DFT results

Calculations on Zn on the Al site in Zr<sub>2</sub>AlSi<sub>2</sub> (P-1) (1 out of 6) with r2SCAN+SOC yield a density of electronic states g(E) within roughly 0.4 eV on either side of the Fermi level of 0.389 states/eV per atom.
Calculations on the neutral Se vacancy (site 3 of 7) in Sn<sub>2</sub>Pt<sub>3</sub>S<sub>3</sub>Se<sub>7</sub> (P3m1) (45-atom supercell) with optB88-vdW yield a density of electronic states g(E) within roughly 0.4 eV on either side of the Fermi level of 0.151 states/eV per atom.
Calculations on the ordered ScAs<sub>0.5</sub>Sb<sub>0.5</sub> (110) surface (P4/mmm) (16.9 Å thick layer) with DFT-r2SCAN yield an avg. NN distance r<sub>NN</sub> of 2.785 Å, a z<sub>max</sub> − z<sub>min</sub> of the slab's atomic positions of 14.85 Å and a min. internuclear distance of 2.650 Å.
Calculations on an ultrathin sheet of CdMn<sub>2</sub>Br<sub>6</sub> (P-31m) (1-layer) with r2SCAN+rVV10 yield a formation energy of -1.32 eV per atom.